Relaxed structures from a DFT study of interstitial H in amorphous In-Nb oxide (In:Nb = 5:1)

They can include metastable forms and reference structures, such as a clean host or a free molecule. Learned potentials proposed many of the starting structures, and made any amorphous part.

A periodic cell (HIn50Nb10O100, charge +1), relaxed in r2SCAN:
161
Lattice="12.793 0 0 0 12.793 0 0 0 12.793" pbc="T T T"
In 9.544 4.609 0.017
O 9.161 6.594 0.017
In 5.856 11.481 0.114
O 4.794 3.506 0.203
O 11.602 4.075 0.302
O 6.378 7.785 0.329
O 7.954 11.583 0.304
In 4.305 8.128 0.4
O 10.65 0.421 0.464
O 3.82 1.02 0.644
O 2.135 8.786 0.72
In 1.665 1.293 1.113
In 3.115 4.299 1.193
In 8.756 9.829 1.246
O 4.722 10.076 1.177
In 6.663 3.442 1.292
O 1.19 5.385 1.322
O 10.663 10.507 1.256
O 12.538 1.917 1.615
In 2.595 10.758 1.63
O 0.543 11.077 1.563
In 7.575 6.678 1.665
O 8.567 1.843 1.843
O 8.381 4.665 1.845
O 5.771 5.429 2.011
In 1.345 7.336 2.02
In 12.471 3.99 2.21
O 3.749 7.431 2.306
O 5.671 12.358 2.277
O 9.108 8.007 2.443
O 12.173 8.198 2.383
O 2.708 2.618 2.453
In 10.677 0.954 2.576
O 11.049 5.652 2.577
O 2.389 12.715 2.765
In 4.193 1.068 2.884
O 5.859 2.38 2.934
O 7.455 10.149 2.858
In 11.919 10.43 2.922
In 7.338 0.67 3.115
Nb 10.753 7.335 3.231
In 5.417 10.408 3.225
O 3.399 4.986 3.312
Nb 4.771 6.304 3.402
O 10.983 2.925 3.488
O 3.376 10.201 3.523
In 9.331 4.161 3.599
O 6.563 7.247 3.693
O 11.82 12.423 3.829
O 9.168 12.775 3.782
O 0.406 4.359 4.106
O 1.436 7.322 4.094
O 10.464 9.501 4.225
In 2.314 3.479 4.356
O 9.186 6.076 4.44
In 1.037 12.588 4.477
O 0.746 1.915 4.588
In 8.304 9.429 4.564
O 0.61 10.304 4.696
O 7.971 3.249 4.817
In 2.392 8.963 4.822
O 6.125 0.573 4.864
O 5.487 4.972 5.032
O 11.559 7.261 5.031
In 5.864 2.822 5.053
O 4.122 7.398 5.14
O 3.761 2.18 5.161
O 6.01 10.149 5.311
Nb 12.012 2.894 5.391
In 0.469 6.023 5.422
In 7.231 6.223 5.463
In 9.929 12.677 5.705
O 10.415 2.008 5.828
In 11.738 9.872 5.908
O 11.509 4.603 6.031
O 8.595 10.861 6.108
O 2.088 4.799 6.187
O 8.386 8.046 6.165
In 6.763 12.02 6.249
In 10.084 6.521 6.36
O 2.052 12.625 6.351
In 4.139 5.624 6.585
In 5.016 8.794 6.581
O 2.996 9.572 6.686
In 8.655 2.931 6.788
O 11.407 11.734 6.77
O 8.377 0.719 6.933
In 2.851 1.667 7.034
O 12.787 2.092 6.97
O 8.403 5.309 7.037
O 6.553 2.817 7.051
O 5.928 6.853 7.146
O 10.831 8.698 7.354
O 0.468 6.785 7.468
O 4.184 3.784 7.666
In 1.949 11.06 7.706
In 8.799 9.403 7.781
O 0.152 9.945 8.037
O 4.477 1.076 8.23
In 1.538 4.959 8.331
O 3.181 6.313 8.288
O 10.887 6.405 8.31
O 6.558 11.701 8.269
O 1.851 2.667 8.606
Nb 5.4 2.676 8.566
Nb 12.402 8.1 8.584
O 5.041 9.243 8.623
O 9.529 3.321 8.701
O 12.328 3.987 8.673
In 7.257 6.179 8.724
O 10.967 0.933 8.84
Nb 12.607 1.707 8.833
In 8.137 0.2 8.907
In 11.469 11.573 8.894
O 9.312 11.013 8.962
Nb 10.727 4.784 9.189
O 0.675 12.721 9.184
O 6.354 4.4 9.448
O 8.199 8.064 9.381
In 3.955 7.716 9.47
O 2.963 11.252 9.53
O 6.955 1.859 9.558
In 5.097 11.156 9.608
O 1.271 8.12 9.682
O 8.89 5.491 10.055
O 11.387 8.279 10.113
In 8.092 3.402 10.374
O 5.72 6.82 10.366
O 4.453 2.98 10.541
O 1.731 5.028 10.488
O 12.743 2.416 10.635
In 2.193 2.96 10.668
O 8.653 0.139 10.843
O 11.289 5.41 10.882
O 11.129 11.307 10.92
O 2.901 0.987 10.967
In 9.795 7.293 10.976
Nb 2.002 12.147 11.049
In 9.098 10.963 11.113
In 6.925 8.367 11.167
O 6.107 10.217 11.182
O 5.285 12.678 11.22
O 3.324 8.418 11.301
In 5.427 4.907 11.378
O 0.762 10.376 11.417
Nb 1.371 8.628 11.54
O 9.585 2.736 11.812
H 3.052 5.945 11.797
O 8.829 9.096 11.948
Nb 4.799 1.576 11.965
In 0.319 5.172 12.042
O 0.64 0.252 12.235
O 7.296 4.308 12.179
O 0.329 7.301 12.265
In 11.701 2.015 12.364
O 2.97 11.466 12.407
O 3.755 5.928 12.477
In 8.595 0.919 12.733
O 1.744 3.195 12.689
O 6.533 1.59 12.752
In 12.013 11.475 12.758

A periodic cell (HIn50Nb10O100, charge +1), relaxed in HSE06:
161
Lattice="12.793 0 0 0 12.793 0 0 0 12.793" pbc="T T T"
In 9.535 4.599 0.042
O 9.143 6.573 0.004
In 5.873 11.454 0.101
O 4.801 3.49 0.214
O 11.604 4.1 0.288
O 6.379 7.766 0.333
O 7.954 11.551 0.296
In 4.314 8.131 0.4
O 10.67 0.434 0.463
O 3.832 1.016 0.612
O 2.163 8.754 0.72
In 1.666 1.317 1.102
In 3.117 4.29 1.187
O 4.732 10.083 1.175
O 10.664 10.518 1.247
In 6.649 3.441 1.302
O 1.188 5.384 1.303
In 8.77 9.822 1.256
O 0.554 11.008 1.538
O 12.545 1.951 1.596
In 2.6 10.746 1.604
In 7.569 6.664 1.679
O 8.582 1.784 1.857
O 8.383 4.637 1.857
O 5.786 5.407 2.031
In 1.319 7.332 1.997
In 12.459 4.004 2.208
O 3.801 7.414 2.302
O 5.705 12.354 2.3
O 9.119 7.986 2.425
O 12.153 8.183 2.377
O 2.732 2.604 2.455
In 10.681 0.951 2.584
O 11.046 5.657 2.561
O 2.398 12.716 2.732
In 4.215 1.057 2.785
O 5.866 2.364 2.947
O 7.464 10.112 2.873
In 11.925 10.421 2.908
In 7.355 0.679 3.167
Nb 10.749 7.317 3.219
In 5.425 10.41 3.223
O 3.408 4.975 3.295
Nb 4.774 6.287 3.402
O 10.976 2.926 3.493
O 3.382 10.19 3.49
In 9.307 4.133 3.622
O 6.554 7.216 3.691
O 11.874 12.42 3.746
O 9.189 12.786 3.832
O 0.418 4.349 4.098
O 1.429 7.329 4.069
O 10.478 9.508 4.228
In 2.319 3.475 4.351
O 9.168 6.049 4.43
In 1.053 12.6 4.448
O 0.744 1.915 4.605
In 8.338 9.466 4.585
O 0.603 10.31 4.689
O 7.965 3.2 4.832
In 2.383 8.97 4.782
O 6.154 0.583 4.906
O 5.48 4.971 5.049
O 11.541 7.215 5.001
In 5.845 2.817 5.07
O 4.123 7.387 5.127
O 3.744 2.239 5.241
O 5.978 10.167 5.317
Nb 12.012 2.887 5.398
In 0.476 6.022 5.409
In 7.213 6.245 5.468
O 10.415 2.019 5.843
In 9.875 12.71 5.771
In 11.741 9.918 5.904
O 11.531 4.584 6.016
O 8.561 10.868 6.143
O 2.086 4.822 6.195
O 8.402 8.059 6.151
In 10.069 6.508 6.33
In 6.731 12.007 6.278
O 2.029 12.609 6.35
In 4.127 5.648 6.587
In 4.989 8.795 6.561
O 2.984 9.579 6.633
In 8.637 2.921 6.808
O 11.367 11.75 6.774
O 8.355 0.727 7.002
In 2.817 1.639 7.047
O 12.778 2.11 6.98
O 8.382 5.329 7.022
O 6.538 2.849 7.067
O 5.923 6.872 7.152
O 10.844 8.71 7.317
O 0.44 6.802 7.461
In 1.951 11.03 7.689
O 4.212 3.889 7.768
In 8.83 9.386 7.794
O 0.141 9.957 8.022
O 4.469 1.155 8.216
In 1.543 4.985 8.333
O 3.146 6.385 8.261
O 10.869 6.393 8.267
O 6.491 11.728 8.292
O 1.853 2.681 8.605
Nb 5.395 2.729 8.572
Nb 12.374 8.111 8.561
O 4.998 9.246 8.594
O 9.527 3.355 8.695
O 12.323 3.993 8.689
In 7.267 6.181 8.72
Nb 12.618 1.731 8.843
O 10.995 0.962 8.852
In 11.468 11.614 8.892
In 8.05 0.193 8.959
O 9.308 11.006 8.972
Nb 10.731 4.8 9.175
O 0.67 12.755 9.196
O 8.181 8.066 9.378
O 6.38 4.415 9.477
In 4.017 7.686 9.476
O 2.947 11.269 9.51
O 6.944 1.887 9.588
In 5.063 11.114 9.627
O 1.194 8.132 9.691
O 8.906 5.497 10.046
O 11.322 8.274 10.05
In 8.105 3.413 10.382
O 5.746 6.814 10.381
O 1.727 5.013 10.485
O 12.75 2.409 10.649
O 4.468 2.973 10.563
In 2.203 2.954 10.667
O 11.302 5.431 10.85
O 8.657 0.109 10.861
O 11.166 11.311 10.915
O 2.915 0.979 10.955
In 9.795 7.274 10.981
Nb 2.01 12.159 11.047
In 9.158 10.949 11.113
In 6.943 8.359 11.186
O 6.021 10.154 11.199
O 5.304 12.665 11.232
O 3.317 8.376 11.285
In 5.448 4.899 11.397
O 0.794 10.363 11.418
Nb 1.39 8.625 11.521
O 9.577 2.738 11.831
H 3.074 5.925 11.797
O 8.832 9.097 11.946
Nb 4.828 1.566 11.953
In 0.313 5.197 12.024
O 7.3 4.298 12.193
O 0.673 0.236 12.25
O 0.341 7.319 12.254
In 11.69 2.042 12.367
O 2.974 11.457 12.377
O 3.776 5.904 12.469
In 8.599 0.898 12.743
O 1.778 3.184 12.685
O 6.54 1.59 12.751
In 12.034 11.482 12.761

A periodic cell (HIn50Nb10O100, charge -1), relaxed in r2SCAN:
161
Lattice="12.793 0 0 0 12.793 0 0 0 12.793" pbc="T T T"
In 11.932 11.399 0.006
In 5.879 11.474 0.086
O 4.861 3.475 0.187
H 11.577 9.303 0.203
O 11.635 4.025 0.256
O 6.556 7.829 0.308
O 10.633 0.492 0.4
In 4.41 7.999 0.387
O 7.931 11.723 0.397
O 3.836 1.022 0.505
O 2.207 8.567 0.782
In 1.699 1.309 0.98
O 4.689 10.063 0.988
In 3.168 4.401 1.054
In 6.754 3.436 1.298
O 1.168 5.328 1.261
In 8.771 10.008 1.399
In 7.786 6.631 1.481
In 2.546 10.694 1.515
O 12.581 1.861 1.569
O 0.484 10.942 1.567
O 10.511 11.031 1.657
O 8.447 1.848 1.845
O 8.609 4.647 1.758
In 1.062 7.268 1.937
In 12.495 3.932 2.148
O 6.077 5.469 2.112
O 5.614 12.284 2.241
O 2.795 2.688 2.32
O 12.06 8.252 2.416
In 10.71 0.79 2.531
O 4.567 7.923 2.519
O 9.109 8.004 2.453
O 11.188 5.708 2.618
O 2.378 12.735 2.614
In 4.201 1.067 2.705
O 5.873 2.355 2.91
O 7.385 10.151 2.915
In 7.308 0.521 3.043
In 11.907 10.411 3.047
O 3.521 5.224 3.104
In 5.302 10.135 3.097
Nb 5.025 6.393 3.444
Nb 10.707 7.323 3.359
O 11.018 2.842 3.451
O 3.263 10.256 3.451
In 9.403 4.128 3.573
O 9.17 0.06 3.827
O 11.859 12.454 3.929
O 0.519 4.33 3.986
O 1.461 7.293 3.98
O 6.749 7.261 4.042
In 2.478 3.621 4.183
O 10.397 9.386 4.304
In 1.122 12.549 4.383
O 0.921 1.912 4.505
O 9.348 6.036 4.506
In 8.106 9.213 4.609
O 0.571 10.245 4.689
O 6.178 0.582 4.846
In 2.379 8.944 4.776
O 7.952 3.557 4.931
In 5.861 2.755 5.027
O 5.49 4.921 5.016
O 11.658 7.275 5.12
O 4.111 7.39 5.147
O 3.742 2.27 5.157
Nb 12.106 2.786 5.271
O 5.939 10.057 5.253
In 0.531 5.969 5.37
In 7.362 5.945 5.572
In 9.918 12.639 5.758
O 10.465 1.996 5.871
O 11.751 4.47 5.931
In 11.748 9.755 5.976
O 2.221 4.835 6.061
O 8.505 10.797 6.074
In 6.702 11.924 6.169
O 8.396 7.961 6.254
O 2.049 12.501 6.268
In 4.203 5.675 6.538
In 10.125 6.649 6.458
In 4.981 8.731 6.59
O 3.023 9.618 6.607
In 2.492 1.672 6.833
O 0.15 1.839 6.827
In 8.659 2.906 6.835
O 8.323 0.74 6.913
O 11.299 11.581 6.86
O 6.446 2.93 7.07
O 5.997 6.746 7.135
O 8.6 5.279 7.222
O 10.774 8.614 7.42
O 0.484 6.585 7.489
In 1.901 10.997 7.731
In 8.779 9.402 7.804
O 0.249 9.612 7.84
O 3.994 4.105 7.977
O 4.184 1.33 8.051
O 3.199 6.684 8.082
O 6.37 11.857 8.191
In 1.835 5.055 8.259
O 11.688 3.698 8.437
O 10.925 6.347 8.36
O 1.653 2.788 8.49
Nb 5.223 2.778 8.522
Nb 12.399 7.937 8.606
O 5.136 9.197 8.604
Nb 12.359 2.029 8.677
O 10.962 0.872 8.825
O 9.197 3.165 8.833
In 7.206 6.196 8.801
In 7.958 0.274 8.88
O 9.18 11.073 8.958
In 11.384 11.595 9.004
O 0.661 12.206 9.227
Nb 10.319 4.858 9.29
O 8.086 8.084 9.28
O 6.257 4.424 9.538
In 4.066 7.705 9.545
O 3.055 11.162 9.513
In 5.159 11.038 9.633
O 6.577 1.794 9.66
O 1.251 7.909 9.77
O 11.416 8.245 10.12
O 8.735 5.396 10.172
O 1.683 4.973 10.337
O 0.009 2.326 10.546
In 2.154 2.909 10.54
O 4.335 2.99 10.537
In 7.849 3.27 10.472
O 5.783 6.881 10.459
O 8.565 0.241 10.793
O 2.843 0.931 10.83
O 11.323 5.128 10.8
Nb 1.93 12.11 10.907
O 10.948 11.208 11.011
O 6.574 10.295 11.071
In 8.837 11.022 11.084
In 7.256 8.289 11.194
O 5.222 12.573 11.216
O 3.403 8.559 11.294
O 0.762 10.195 11.393
In 5.372 5.005 11.485
Nb 1.46 8.537 11.544
Nb 4.836 1.57 11.827
O 9.541 2.744 11.76
In 0.396 5.085 11.971
In 10.79 8.044 12.079
O 0.557 0.179 12.186
O 8.949 9.244 12.182
In 11.746 1.987 12.288
O 7.311 4.425 12.251
O 0.23 7.228 12.303
O 2.818 11.433 12.354
O 6.565 1.645 12.589
O 1.749 3.213 12.58
In 9.632 4.662 12.586
O 3.894 6.02 12.638
In 8.614 0.976 12.717
O 9.422 6.665 12.755

A periodic cell (HIn50Nb10O100, charge -1), relaxed in HSE06:
161
Lattice="12.793 0 0 0 12.793 0 0 0 12.793" pbc="T T T"
In 11.945 11.376 0.008
In 5.893 11.461 0.069
O 4.876 3.467 0.195
H 11.561 9.239 0.196
O 11.656 4.008 0.254
O 6.554 7.788 0.266
In 4.411 7.985 0.382
O 7.938 11.696 0.373
O 10.623 0.519 0.45
O 3.83 1.021 0.491
O 2.21 8.537 0.78
In 1.704 1.311 0.987
O 4.709 10.057 0.976
In 3.18 4.391 1.066
In 6.756 3.427 1.308
O 1.17 5.331 1.263
In 7.812 6.61 1.421
In 8.781 9.983 1.383
In 2.543 10.667 1.5
O 12.599 1.874 1.573
O 0.49 10.899 1.558
O 10.529 10.971 1.623
O 8.348 1.865 1.809
O 8.628 4.635 1.762
In 1.079 7.259 1.958
O 6.124 5.481 2.147
In 12.497 3.938 2.156
O 2.803 2.68 2.332
O 5.645 12.287 2.25
O 9.116 7.969 2.434
O 12.061 8.218 2.424
O 4.58 7.892 2.499
In 10.767 0.806 2.557
In 4.212 1.058 2.647
O 11.173 5.697 2.635
O 2.389 12.73 2.616
O 5.841 2.361 2.934
O 7.393 10.103 2.897
In 11.915 10.386 3.032
In 7.31 0.561 3.075
O 3.554 5.21 3.113
In 5.314 10.142 3.08
O 11.007 2.854 3.446
Nb 5.048 6.397 3.445
Nb 10.705 7.307 3.352
O 3.277 10.218 3.416
In 9.39 4.141 3.595
O 9.194 0.107 3.819
O 11.891 12.42 3.888
O 0.537 4.323 3.985
O 1.448 7.297 3.998
O 6.701 7.29 4.093
In 2.485 3.623 4.189
O 10.405 9.377 4.302
In 1.131 12.556 4.384
O 0.883 1.897 4.493
O 9.312 6.043 4.509
In 8.116 9.24 4.614
O 0.567 10.242 4.681
In 2.374 8.949 4.767
O 6.212 0.6 4.877
O 7.966 3.502 4.936
In 5.846 2.766 5.046
O 5.499 4.931 5.035
O 11.631 7.23 5.106
O 4.097 7.394 5.144
O 3.722 2.313 5.218
O 5.932 10.08 5.245
Nb 12.104 2.782 5.269
In 0.52 5.959 5.378
In 7.336 5.983 5.589
In 9.886 12.657 5.775
O 10.486 1.984 5.868
O 11.754 4.452 5.909
In 11.746 9.791 5.971
O 2.211 4.851 6.08
O 8.492 10.823 6.072
In 6.684 11.92 6.177
O 8.391 8.003 6.253
O 2.013 12.511 6.294
In 10.094 6.675 6.448
In 4.185 5.691 6.532
In 4.973 8.741 6.565
O 3.033 9.646 6.574
O 0.173 1.912 6.837
In 8.649 2.904 6.844
In 2.5 1.668 6.861
O 11.261 11.59 6.872
O 8.339 0.753 6.96
O 6.439 2.944 7.084
O 5.97 6.768 7.147
O 8.558 5.318 7.204
O 10.778 8.628 7.397
O 0.461 6.567 7.509
In 1.901 10.973 7.737
In 8.801 9.413 7.81
O 0.275 9.562 7.767
O 4.014 4.128 7.992
O 4.198 1.369 8.066
O 3.193 6.686 8.091
O 6.345 11.866 8.188
In 1.841 5.071 8.274
O 10.894 6.369 8.346
O 1.661 2.784 8.519
Nb 5.226 2.807 8.533
O 11.706 3.77 8.453
Nb 12.394 7.942 8.579
O 5.104 9.213 8.579
Nb 12.383 2.125 8.678
O 11.04 0.924 8.823
O 9.219 3.225 8.819
In 7.189 6.206 8.794
In 7.912 0.267 8.903
O 9.178 11.077 8.97
In 11.365 11.657 9.021
Nb 10.311 4.904 9.301
O 8.056 8.104 9.258
O 0.661 12.092 9.264
In 4.083 7.709 9.529
O 3.057 11.162 9.517
O 6.608 1.824 9.644
O 6.252 4.431 9.567
In 5.145 11.037 9.625
O 1.219 7.936 9.756
O 8.723 5.426 10.148
O 11.407 8.255 10.081
O 1.675 4.95 10.342
O 5.78 6.883 10.444
O 4.339 2.95 10.543
In 7.867 3.293 10.465
O 0.007 2.341 10.559
In 2.164 2.898 10.561
O 8.569 0.231 10.796
O 2.806 0.905 10.828
O 11.303 5.141 10.806
Nb 1.924 12.087 10.914
O 10.946 11.238 11.025
O 6.554 10.3 11.054
In 8.851 11.02 11.092
In 7.232 8.308 11.166
O 5.21 12.571 11.218
O 3.387 8.502 11.287
O 0.768 10.16 11.433
In 5.403 5.015 11.512
Nb 1.455 8.508 11.533
Nb 4.842 1.559 11.827
O 9.532 2.74 11.762
In 0.398 5.073 11.971
In 10.776 8.023 12.03
O 0.554 0.166 12.203
O 8.933 9.228 12.159
In 11.762 1.966 12.301
O 7.322 4.422 12.262
O 0.245 7.206 12.264
O 2.807 11.415 12.35
O 6.552 1.63 12.549
O 1.771 3.21 12.591
In 9.656 4.63 12.619
In 8.61 0.969 12.718
O 3.929 5.997 12.66
O 9.451 6.631 12.739

A periodic cell (In50Nb10O100), relaxed in r2SCAN:
160
Lattice="12.793 0 0 0 12.793 0 0 0 12.793" pbc="T T T"
O 9.365 6.583 0.143
In 5.926 11.435 0.068
O 4.826 3.416 0.154
O 11.587 4.044 0.205
In 4.412 7.977 0.341
O 7.999 11.582 0.33
O 6.602 7.867 0.362
O 10.646 0.419 0.455
O 3.819 0.974 0.472
O 2.176 8.526 0.744
O 4.686 10.041 0.949
In 1.684 1.321 0.984
In 3.148 4.39 1.027
O 1.121 5.375 1.191
In 6.66 3.4 1.303
In 8.748 9.786 1.262
O 10.626 10.533 1.307
O 12.56 1.909 1.549
In 2.571 10.693 1.479
O 0.516 10.911 1.494
In 7.629 6.619 1.723
O 8.531 1.753 1.862
O 8.443 4.598 1.862
O 5.852 5.376 2.024
In 1.131 7.261 2.002
In 12.472 3.964 2.112
O 5.652 12.245 2.215
O 2.824 2.664 2.316
O 12.073 8.189 2.352
O 4.51 7.885 2.48
O 9.101 7.979 2.52
In 10.654 0.899 2.559
In 4.215 1.015 2.644
O 11.096 5.631 2.599
O 2.371 12.726 2.589
O 7.41 10.101 2.833
O 5.884 2.294 2.922
In 11.898 10.398 2.933
In 7.317 0.485 3.064
O 3.353 5.229 3.077
In 5.329 10.069 3.054
Nb 10.73 7.29 3.307
Nb 4.89 6.33 3.416
O 3.297 10.251 3.41
O 10.997 2.87 3.451
In 9.385 4.138 3.625
O 6.767 7.057 3.813
O 11.859 12.423 3.753
O 9.172 12.788 3.851
O 0.491 4.348 3.965
O 1.473 7.327 4.035
In 2.425 3.568 4.178
O 10.437 9.451 4.258
In 1.089 12.55 4.337
O 0.854 1.907 4.485
O 9.33 6.033 4.525
In 8.227 9.334 4.561
O 0.584 10.289 4.615
In 2.383 9.007 4.772
O 6.168 0.568 4.858
In 5.822 2.734 5.042
O 7.904 3.593 4.968
O 5.41 4.889 4.98
O 11.642 7.264 5.058
O 4.149 7.375 5.113
O 3.704 2.284 5.201
O 5.976 10.023 5.211
Nb 12.078 2.822 5.275
In 0.518 5.975 5.376
In 7.333 5.932 5.515
In 9.849 12.684 5.814
O 10.429 2.032 5.87
O 11.724 4.5 5.939
In 11.758 9.862 5.915
O 2.179 4.815 6.079
O 8.506 10.852 6.086
O 8.338 8.01 6.171
In 6.646 11.895 6.165
O 1.991 12.531 6.249
In 10.088 6.72 6.416
In 4.166 5.651 6.529
In 5.012 8.713 6.572
O 3.085 9.662 6.576
O 11.326 11.675 6.833
In 2.463 1.679 6.859
O 0.138 1.964 6.851
In 8.622 2.939 6.868
O 8.289 0.785 6.975
O 6.421 2.95 7.086
O 5.987 6.711 7.077
O 8.604 5.32 7.246
O 10.768 8.687 7.32
O 0.44 6.595 7.484
O 0.304 9.605 7.707
In 1.931 11.019 7.703
In 8.771 9.408 7.783
O 4.174 1.332 8.048
O 3.972 4.119 8.015
O 3.163 6.689 8.056
O 6.331 11.797 8.181
In 1.791 5.07 8.273
O 10.853 6.474 8.343
O 1.644 2.793 8.54
Nb 5.197 2.784 8.535
Nb 12.407 8.009 8.536
O 11.744 3.897 8.561
O 5.13 9.134 8.599
Nb 12.349 2.179 8.707
O 10.997 0.971 8.823
O 9.233 3.265 8.85
In 7.16 6.202 8.771
In 7.878 0.22 8.91
O 9.188 11.085 8.929
In 11.378 11.686 8.977
O 8.064 8.077 9.236
O 0.679 12.163 9.219
Nb 10.246 4.993 9.272
O 6.285 4.412 9.533
O 3.065 11.145 9.493
In 4.013 7.682 9.552
In 5.155 10.961 9.648
O 6.56 1.784 9.691
O 1.189 7.93 9.767
O 11.385 8.447 10.022
O 8.699 5.494 10.215
O 1.645 4.997 10.358
O 4.339 2.986 10.534
In 7.871 3.242 10.47
O 5.754 6.864 10.468
O 12.786 2.381 10.582
In 2.158 2.929 10.583
O 8.561 0.194 10.796
O 2.866 0.934 10.796
O 11.231 5.475 10.834
Nb 1.943 12.118 10.872
O 10.981 11.291 10.975
O 6.598 10.237 11.065
In 8.911 10.957 11.062
In 7.252 8.234 11.187
O 5.24 12.527 11.2
O 3.336 8.536 11.283
O 0.706 10.218 11.407
In 5.366 4.961 11.467
Nb 1.377 8.558 11.561
In 10.646 7.557 11.697
Nb 4.839 1.524 11.81
O 9.536 2.699 11.797
In 0.319 5.137 11.946
O 9.089 9.076 12.016
O 0.588 0.225 12.165
O 7.293 4.323 12.245
In 11.709 1.972 12.301
O 0.015 7.349 12.274
O 2.813 11.396 12.301
O 1.74 3.218 12.604
O 3.891 5.994 12.601
In 8.611 0.891 12.725
O 6.544 1.546 12.666
In 9.507 4.578 12.745
In 11.977 11.456 12.748

A periodic cell (HIn50Nb10O100, charge +1), relaxed in r2SCAN:
161
Lattice="12.793 0 0 0 12.793 0 0 0 12.793" pbc="T T T"
In 5.852 11.505 0.084
O 4.848 3.52 0.217
O 11.615 3.986 0.322
O 6.449 7.838 0.261
In 4.331 8.007 0.435
O 7.935 11.606 0.356
O 10.65 0.414 0.454
O 3.818 1.065 0.61
O 2.223 8.676 0.796
O 4.684 10.084 1.03
In 1.699 1.361 1.065
In 3.165 4.451 1.119
In 6.728 3.425 1.302
In 7.7 6.567 1.331
In 8.705 9.813 1.285
O 10.587 10.564 1.285
O 1.132 5.346 1.356
O 0.507 10.951 1.528
O 12.571 1.887 1.602
In 2.573 10.751 1.595
O 8.534 1.777 1.843
O 8.524 4.587 1.784
In 1.015 7.349 1.868
In 12.475 3.942 2.226
O 6.032 5.522 2.161
O 11.987 8.249 2.345
O 5.598 12.313 2.267
O 2.754 2.734 2.371
O 8.984 7.907 2.407
In 10.641 0.938 2.562
O 11.106 5.683 2.634
O 4.456 7.907 2.567
O 2.347 12.775 2.692
In 4.185 1.094 2.857
O 5.899 2.364 2.927
O 7.389 10.105 2.875
In 11.85 10.432 2.929
In 7.303 0.526 3.051
In 5.325 10.193 3.11
O 3.484 5.217 3.187
Nb 10.624 7.345 3.278
O 10.99 2.908 3.476
Nb 4.977 6.414 3.51
O 3.295 10.312 3.523
In 9.388 4.21 3.601
O 11.813 12.43 3.813
O 9.158 12.779 3.792
O 1.423 7.357 3.913
O 0.449 4.362 4.083
In 2.416 3.62 4.25
O 6.609 7.361 4.199
O 10.312 9.419 4.178
In 1.037 12.604 4.426
O 9.274 6.11 4.504
O 0.792 1.951 4.563
In 8.057 9.2 4.612
O 0.535 10.267 4.676
In 2.365 8.961 4.764
O 6.181 0.601 4.865
O 7.957 3.573 4.928
In 5.9 2.805 5.045
O 3.768 2.206 5.067
O 5.457 4.941 5.085
O 11.589 7.362 5.074
In 0.487 6.088 5.302
O 3.988 7.36 5.268
O 5.947 10.1 5.277
Nb 12.048 2.884 5.357
In 7.309 5.972 5.601
In 9.925 12.627 5.704
O 10.42 2.008 5.799
In 11.647 9.736 5.828
O 11.591 4.607 5.996
O 2.115 4.861 6.094
O 8.539 10.781 6.06
In 6.756 11.963 6.187
O 8.442 7.964 6.306
O 2.049 12.637 6.304
In 10.152 6.554 6.439
In 4.988 8.754 6.569
In 4.137 5.636 6.656
O 2.947 9.572 6.653
In 8.699 2.897 6.821
O 11.366 11.6 6.755
O 8.397 0.699 6.926
In 2.862 1.689 6.948
O 12.778 2.019 6.931
O 6.58 2.805 7.068
O 8.525 5.276 7.185
O 5.925 6.796 7.217
O 0.504 6.805 7.417
O 10.874 8.686 7.432
O 4.173 3.73 7.588
In 1.936 11.074 7.669
In 8.806 9.407 7.777
In 1.421 4.888 8.126
O 4.438 1.095 8.224
O 0.195 9.933 8.177
O 6.512 11.74 8.214
O 10.967 6.376 8.373
O 1.833 2.7 8.526
O 3.178 6.133 8.474
Nb 5.387 2.678 8.558
O 12.281 3.925 8.61
Nb 12.463 8.092 8.614
O 5.013 9.247 8.611
O 10.944 0.866 8.803
Nb 12.565 1.661 8.786
O 9.514 3.257 8.771
In 7.26 6.184 8.785
In 8.101 0.194 8.895
In 11.442 11.497 8.892
O 9.275 11.008 8.96
Nb 10.704 4.744 9.22
O 0.665 12.712 9.161
O 8.245 8.061 9.413
O 6.314 4.407 9.497
In 3.937 7.719 9.464
O 2.958 11.266 9.504
O 6.902 1.845 9.587
In 5.087 11.189 9.573
O 1.347 7.994 9.745
O 8.911 5.48 10.097
O 11.475 8.235 10.162
O 5.729 6.873 10.345
In 8.028 3.4 10.411
O 1.558 5.023 10.354
O 4.389 3.009 10.532
H 2.318 5.614 10.455
O 12.749 2.397 10.588
In 2.172 2.894 10.582
O 8.644 0.133 10.826
O 2.882 0.972 10.944
O 11.337 5.286 10.903
In 9.795 7.343 10.935
O 11.086 11.245 10.924
O 6.371 10.391 11.046
Nb 1.976 12.143 11.017
In 6.905 8.446 11.107
In 9.012 10.949 11.113
O 5.24 12.695 11.22
O 3.399 8.56 11.295
In 5.374 5.006 11.447
O 0.786 10.312 11.409
Nb 1.466 8.607 11.56
O 9.566 2.7 11.774
Nb 4.808 1.622 11.94
O 8.837 9.083 11.979
In 0.319 5.129 12.132
O 0.602 0.241 12.213
O 7.303 4.435 12.221
In 11.732 1.953 12.334
O 0.403 7.265 12.341
O 2.913 11.498 12.403
O 1.753 3.305 12.576
O 3.82 6.011 12.565
In 8.601 0.902 12.716
O 6.56 1.635 12.685
In 9.633 4.563 12.722
O 9.372 6.565 12.782
In 11.983 11.433 12.751
